| crystal | symmetry | theory | result |
|---|---|---|---|
| Y₂MgRu₂ | C2/c | DFT (r2SCAN) | plasma frequency 2.90 eV; rms Fermi velocity 3.26 ×10⁵ m/s; resistivity times mean free path 20.6 ×10⁻¹⁶ Ω m²; lowest plasma frequency 1.87 eV; highest plasma frequency 3.63 eV; resistivity times mean free path along best axis 13.8 ×10⁻¹⁶ Ω m² |
| Fr2RaZn3F12 | R-3m | DFT (r2SCAN) | mean Bader basin volume (Fr) 38.9 Å³; mean Bader basin volume (Ra) 26.6 Å³; mean Bader basin volume (Zn) 7.7 Å³; mean Bader basin volume (F) 14.8 Å³ |